{"formula": "amorphous In-Ga-Zn oxide (In:Ga:Zn = 4:1:1)", "case": "O atom (bonded to 3 In and 1 Ga; 2.61 Å from the defect) at an O vacancy holding two H (charge +2; as one H on metal and a hydroxyl; the missing O was bonded to 3 In and 1 Zn; nearest metals Zn at 1.9 Å, In at 2.1 Å, In at 2.2 Å, In at 2.4 Å and In at 3.6 Å)", "xc": "DFT (r2SCAN)", "remark": "such values missed their lab check; a learned potential made the glass", "NQCC C_Q for ¹⁷O [MHz]": 2.80, "EFG tensor asymmetry": 0.69}
{"formula": "In-Ga-Zn oxide (amorphous, 3:1:1 metal atomic ratio)", "case": "In atom (bonded to 6 O at 2.10 to 2.31 Å), defect-free, quenched sample 1", "xc": "r2SCAN with semicore states", "remark": "such values missed their lab check, which had only other elements; a learned potential made the glass; the sign means little, as η is near 1", "¹¹⁵In quadrupolar coupling constant C_Q [MHz]": -168}
{"formula": "In-Ga-Zn oxide (amorphous, 5:1:6 metal atomic ratio)", "case": "In atom (bonded to 6 O at 2.15 to 2.32 Å), defect-free, quenched sample 1", "xc": "LAK on r2SCAN geometries", "remark": "such values missed their lab check, which had only other elements; a learned potential made the glass", "¹¹⁵In quadrupolar coupling constant C_Q [MHz]": 106}
{"formula": "reaction 56/9 Al3Sc(s) + Sc(Me-amd)Cp2(g) → 14/3 Al4C3(s) + 47/9 ScH2(s) + 2 ScN(s) + 77/18 H2(g)", "case": "Me-amd: N,N'-dimethylacetamidinate", "xc": "rev-vdW-DF2", "remark": "this method missed its lab check, putting depositions too far uphill", "electronic energy change of the reaction, ΔE [eV]": -10.57, "Δ_rG at 200 °C, p_i = 1 bar for every gas [eV]": -13.02, "Δ_rG at 300 °C, p_i = 1 bar for every gas [eV]": -13.06, "Δ_rG at 400 °C, p_i = 1 bar for every gas [eV]": -13.13}
{"formula": "free-standing wz-GaN(0001) (bulk space group P6_3mc, thickness of 3 cation layers)", "case": "bare, faces named by its polarization as cut", "xc": "one-shot HSE06 on r2SCAN+rVV10 orbitals and geometries", "remark": "not checked against measurements; the film left that phase as it relaxed, and what it became depends on the search", "surface excess energy per unit area relative to the parent crystal, averaged over both sides [J/m²]": 1.744, "excess energy over wurtzite bulk (P63mc) [meV per cation]": 637.2}
{"formula": "the reaction W(C2H5)F4* → WF4* + C2H5* on W(110)", "xc": "harmonic transition-state theory on r2SCAN+rVV10//rev-vdW-DF2", "remark": "the same calculation in rev-vdW-DF2 missed its lab check on barriers", "lg(k_fwd/s⁻¹) at 200 °C": 10.3, "lg(k_fwd/s⁻¹) at 300 °C": 10.7, "lg(k_fwd/s⁻¹) at 400 °C": 10.9, "log10 of the reverse rate constant in s⁻¹ at 300 °C, per site at unit coverages": 2.9}
{"formula": "gaseous NiHI⁻", "case": "doublet, anion of: hydridoiodonickel", "xc": "ωB97X-D3(BJ)", "Hirshfeld charge q(Ni) [e]": -0.24, "Hirshfeld charge q(H) [e]": -0.24, "Hirshfeld charge q(I) [e]": -0.52, "Hirshfeld spin population on the Ni atom": 1.01, "Hirshfeld spin population on the H atom": -0.01, "Hirshfeld spin population on the I atom": -0.01}
{"formula": "a-InGaZnO₄ (cooling rate 270 K/ps)", "case": "In atom (bonded to 5 O; to 6 O without the defect; 3.96 Å from the defect) at interstitial H (charge -1; as a hydroxyl; nearest metals Zn at 2.4 Å, Ga at 2.4 Å, Ga at 2.8 Å, Ga at 3.4 Å and Ga at 3.6 Å)", "xc": "DFT (r2SCAN)", "remark": "such values missed their lab check, which had only other elements; a learned potential made the glass; metals trap two of the electrons, and in HSE06 such forms are almost never as stable as charge +1; includes a lasting rearrangement of the glass", "¹¹⁵In quadrupolar coupling constant C_Q [MHz]": 201, "EFG tensor asymmetry": 0.11}
{"formula": "HNO₃ adsorbed on the hydroxylated (0001) surface of α-Al₂O₃, with 15.3 bridging OH groups per nm²", "case": "coverage 0.73 per nm², intact", "xc": "RPBE-D3//r2SCAN+rVV10", "remark": "not checked against measurements", "electronic adsorption energy ΔE_ads, exothermic negative [eV]": -0.91}
{"formula": "ZrB₂", "sg": "P6/mmm, hexagonal", "case": "AlB2-type structure", "xc": "DFT-PBEsol", "a-axis lattice constant [Å]": 3.156, "cell parameter along the c axis [Å]": 3.508, "measured": "a = 3.167, c = 3.529 Å"}
{"formula": "trivalent Si center back-bonded to two Si atoms and one O atom near the interface of Si(001)/SiO₂/HfO₂", "case": "0.6 Å into the Si from interface 1, the upper (001) face of Si against SiO2, total charge 0, reaction: Si-H + H′2 → Si-H′ + HH′", "xc": "r2SCAN + transition-state theory with a kT/h prefactor", "remark": "one path at one site in one model; more than one step, with one saddle converged; the same calculation in HSE06 missed its lab check", "log10 of the forward rate constant (s⁻¹) from the ZPE-corrected barrier at 125 °C": -8.9, "log10 of the forward rate constant (s⁻¹) from the ZPE-corrected barrier at 400 °C": 0.2, "log10(k_rev/s⁻¹) with zero-point energy correction at 125 °C": -15.8, "log10(k_rev/s⁻¹) with zero-point energy correction at 400 °C": -3.9}
{"formula": "NH₂-terminated α-cristobalite SiO₂(101) (4.9 NH₂/nm²)", "case": "band of the antisymmetric C-H stretch of CH3 bonded to Si (6 modes per cell) at the reacting site after the step N-H* + SiMe3(NMe2) → N-SiMe3* + HNMe2, 1.6 nm² cell", "xc": "r2SCAN+rVV10", "remark": "such values missed their lab check in r2SCAN+rVV10; one of several forms of this termination; the product may have lower forms", "intensity-weighted band center in the harmonic approximation [1/cm]": 3095, "fundamental frequency in the Morse oscillator model [1/cm]": 2968, "harmonic wavenumber after deuteration (H → D) [1/cm]": 2289}
{"formula": "InSb", "case": "tin atom occupying an indium lattice site, in the growth that favours it most, with chemical potentials relative to the elements of -0.01 eV for Sn and -0.41 eV for In", "xc": "r2SCAN+rVV10 with HSE06 band edges + a hydrogenic model with r2SCAN's band mass", "remark": "an unsure finite-size correction; not checked against measurements", "formation energy at the VBM for charge state 0 [eV]": 0.14}
{"formula": "2H-WSe2 (P63/mmc) with Nb on 4.17% of the W sites (6.7×10²⁰ cm⁻³)", "case": "bulk layered crystal, periodic array of neutral dopants, at the undoped r2SCAN+rVV10 lattice, no spin-orbit coupling", "xc": "TASK on r2SCAN+rVV10 geometries", "remark": "not checked against measurements; the sampled k-points may miss some valleys", "penetration of the Fermi level into the valence band of the impurity-free host with as many holes in a uniform negative background [eV]": 0.300}
{"formula": "decomposition of surface-bound CH₃ to surface-bound CH₂ and hydrogen adatom on Co(0001)", "xc": "rev-vdW-DF2", "transition-state C–H bond length for the bond being broken [Å]": 1.71, "absolute value of the transition-state imaginary frequency, frozen slab [1/cm]": 788, "net adsorbate charge at the transition state from Bader analysis [e]": -0.46, "E_ZPE(TS) − E_ZPE(IS) [eV]": -0.15}
{"formula": "Si₂N₂O", "sg": "Cmc2₁, orthorhombic", "case": "carbon-hydrogen pair (C_N–Hᵢ), charge -1, spin 1/2, about C1 symmetry, nucleus: Si with 1 O at 1.64 Å, 3 N at 1.74 to 1.84 Å and 1 H at 1.80 Å, 1.8 Å from the atom with the most spin", "xc": "hybrid DFT (HSE06)", "remark": "this charge is never the stable one; the isotropic part lacks core polarization", "²⁹Si Fermi contact term [MHz]": -66.7, "A_dip(²⁹Si) (A∥ = A_iso + 2A_dip) [MHz]": -13.2}
{"formula": "gas-phase dissociation HfCpF2⁺ → HfF2 + Cp⁺", "xc": "ωB97M-V//ωB97X-D3(BJ)", "remark": "not checked against measurements; the spin-orbit correction may lower a closed shell slightly too much", "ΔE_diss(0 K) [eV]": 5.88}
{"formula": "gas-phase ion-pair formation e⁻ + InHEt2 → InHEt⁺ + C2H5⁻ + e⁻", "xc": "r2SCAN-D4//ωB97X-D3(BJ)", "remark": "not checked against measurements", "thermochemical reaction threshold ΔE(0 K) [eV]": 8.81}
{"formula": "ZnO", "case": "manganese diffusing interstitially, path: the lowest for long-range travel, charge +2", "xc": "hybrid DFT (HSE06)", "remark": "not checked against measurements", "migration energy barrier [eV]": 0.65}
{"formula": "m-HfO₂", "case": "oxygen divacancy (V_O–V_O), charge -3, spin 1/2, on the O site with 4 Hf at a mean 2.20 Å and the O site with 4 Hf at a mean 2.20 Å, about Ci symmetry, nucleus: O with 4 Hf at 2.12 to 2.28 Å, 2.28 Å from the atom with the most spin, mean of 2 alike", "xc": "PBEsol on HSE06 geometries", "isotropic ¹⁷O HFCC [MHz]": -1.53, "¹⁷O axial hyperfine parameter b with A∥ = a + 2b [MHz]": -1.69, "quadrupolar coupling constant χ of oxygen-17 [MHz]": 0.54, "site spin magnetisation (Voronoi-cell integration) [electrons]": 0.023}
{"formula": "hydrogenated amorphous silicon carbonitride (SiCN:H) with 39% H (modelled as Si36N22C28H54)", "case": "reaction Si-N + NH3 → Si-NH2 + H-N of one molecule with one Si-N bond, at one 1.72 Å bond picked as typical, with the attacked Si bonded to 2 N and 2 C, and the leaving N to 3 Si at angles of 113° and 121° to the bond", "xc": "PBE0-D3(BJ) on r2SCAN+rVV10 geometries", "remark": "the same calculation in r2SCAN+rVV10 missed its lab check on reaction energies; the glass is a bond-switching model; other bonds change too; the attacked bond doesn't fully break", "ΔE_rxn (vs. free molecule + empty glass, negative = favourable) [eV]": 1.40}
{"formula": "HCOOH on the (211) surface of rhodium", "xc": "optB88-vdW//rev-vdW-DF2", "remark": "the same calculation in rev-vdW-DF2 missed its lab check", "adsorbate binding energy (negative = attractive) [eV]": -1.03, "formation energy E_f with respect to gaseous H₂O, CH₄ and H₂ [eV]": 0.88}
{"formula": "the aqueous conversion of [SnCl3(OH)(H2O)2] (octahedral, singlet) to [SnCl3(OH)(H2O)] (trigonal bipyramidal, singlet)", "case": "balanced by liquid water", "xc": "ωB97M-V/SMD//B3LYP-D4 with no outer waters", "remark": "not checked against measurements", "standard Gibbs free energy change at 25 °C [kJ mol⁻¹]": 19.9}
{"formula": "CH3CH2CH2CH3 adsorbed on Al-terminated RuAl(100)", "xc": "rev-vdW-DF2", "remark": "this method missed its lab check", "adsorbate binding energy (negative = attractive) [eV]": -0.38, "formation energy (reference species: CH₄(g), H₂(g)) [eV]": 1.58}
{"formula": "am-Ga₂O₃", "case": "O atom (bonded to 4 Ga; 3.06 Å from the defect) at interstitial H (charge -1; as H on metal; nearest metals Ga at 1.6 Å, Ga at 2.1 Å, Ga at 2.8 Å, Ga at 2.8 Å and Ga at 3.5 Å)", "xc": "DFT (r2SCAN)", "remark": "not checked against measurements; a learned potential made the glass; usually not the lowest form at this charge; without the cell's charged background, about 0.2 eV higher per unit of positive charge; with the core hole its sign may differ", "initial-state ΔBE(O 1s) vs. the O mean in the defect-free film [eV]": 0.22, "O 1s BE shift (initial state only, same atom, defective minus pristine) [eV]": -0.08}
{"formula": "interstitial O in a TiN(001)/m-HfO₂(010)/TiN(001) stack with an excess of 7.5 O per nm²", "case": "2.4 Å inside the electrode from interface 1, 9.4×10¹³ per cm²", "xc": "DFT (r2SCAN)", "remark": "one site in one model; the defect moves or rebonds away from this site; includes a wider rearrangement of the stack; not checked against measurements", "E^f at E_F of the metal electrode, vs. O₂ molecules [eV]": -0.70}
{"formula": "elementary step CCHCH(O)CHCC* + O* → CCHCH(O)CCC* + OH* on Ru(10-11)", "xc": "harmonic transition-state theory on optB88-vdW//rev-vdW-DF2", "remark": "the same calculation in rev-vdW-DF2 missed its lab check on barriers; the barrier may be too low, as DFT didn't follow the whole path", "base-10 logarithm of the per-site forward rate constant in s⁻¹ at 200 °C and unit coverages": -4.0, "base-10 logarithm of the per-site forward rate constant in s⁻¹ at 300 °C and unit coverages": -0.9, "base-10 logarithm of the per-site forward rate constant in s⁻¹ at 400 °C and unit coverages": 1.3, "log10 of the reverse rate constant in s⁻¹ at 300 °C, per site at unit coverages": 6.4}
{"formula": "gas-phase DI channel e⁻ + SiF(NH₃) → 2e⁻ + Si(NH₃)⁺ + F", "xc": "CCSD(T)//ωB97X-D3(BJ)", "remark": "not checked against measurements", "thermochemical reaction threshold ΔE(0 K) [eV]": 12.30}
{"formula": "the reaction SiI(CH3)3* → SiI(CH3)2* + CH3* on Cu(111)", "xc": "harmonic transition-state theory on rev-vdW-DF2", "remark": "this method missed its lab check on barriers; only an estimate, as no saddle converged", "lg(k_fwd/s⁻¹) at 200 °C": 0.8, "lg(k_fwd/s⁻¹) at 300 °C": 2.7, "lg(k_fwd/s⁻¹) at 400 °C": 4.0, "log10 of the probability of reaction per surface impingement from the gas at 300 °C": -7.9}
{"formula": "CaPtSb", "sg": "Pnma, orthorhombic", "case": "r2SCAN structure, axes b < a < c", "xc": "LAK", "product of bulk resistivity and electron mean free path for current along a, with constant mean free path [×10⁻¹⁶ Ω m²]": 27.6, "ρλ along the b axis at constant λ [×10⁻¹⁶ Ω m²]": 12.6, "c-axis ρ₀λ figure of merit in the constant-mean-free-path approximation [×10⁻¹⁶ Ω m²]": 24.8, "ρ_0λ from the directionally averaged conductivity in the constant-mean-free-path approximation [×10⁻¹⁶ Ω m²]": 19.3}
{"formula": "an adatom of F on free-standing monolayer GeS (puckered)", "xc": "hybrid DFT (HSE06)", "q at E_F = E_VBM + E_g/2 [e]": -1, "most positive thermodynamically stable charge [e]": 1, "stable charge state, min. [e]": -1}
{"formula": "a vacancy of S beside a vacancy of S across the layer in free-standing monolayer 1T-PtS2", "xc": "r2SCAN+rVV10", "remark": "such values missed their lab check", "(1+/0) charge transition level above the VBM [eV]": 0.30, "donor ionization energy (1+/0) [eV]": 1.76, "absolute (+1/0) transition level (vacuum level = 0) [eV]": -6.38, "acceptor ionization energy (0/1−) [eV]": 1.65, "(0/1−) charge transition level below the CBM [eV]": 0.41, "absolute (0/-1) transition level (vacuum level = 0) [eV]": -5.03}